- OH-terminated α-cristobalite SiO2(101) with 4.9 single Si-OH groups per nm², band of the bend of OH bonded to Si (the higher in wavenumber of 2 such; 2 modes per cell) at the reacting site after the step O-SiMe3* + Sn(NMe2)4 → O-Sn(NMe2)3* + SiMe3(NMe2) (earlier: SiMe3(NMe2) binds at O-H and loses NMe2 as HNMe2), in-plane cell area of 1.6 nm²: DFT-PBEsol (remark: not checked against measurements; the product may have lower forms) surface-normal component of the infrared intensity per cell 22 km/mol
- H/Si(110) (H-capped everywhere but the reacting site), band of the bend of SiH bonded to three Si (the lower in wavenumber of 2 such; 2 modes per cell) at the reacting site after the step Si2H6(g) → SiH3* + SiH3* (at two bonded surface atoms (bare Ge and bare Ge)), in-plane cell area of 1.3 nm²: DFT-PBEsol (remark: not checked against measurements; the product may have lower forms) surface-normal component of the infrared intensity per cell 0.8 km/mol
- β-Si3N4(0001) (NH2: 6.0 nm⁻², NH: 6.0 nm⁻²), band of the rock of CH3 bonded to C (mixed with the C-C stretch of CH3 bonded to C; the 3rd highest in wavenumber of 4 such; 4 modes per cell) at the reacting site after the step N-H* + Mo(NtBu)2(NMe2)2 → N-Mo(NtBu)2(NMe2)* + HNMe2, in-plane cell area of 1.5 nm²: r2SCAN+rVV10 (remark: not checked against measurements; the product may have lower forms) surface-normal component of the infrared intensity per cell 0.3 km/mol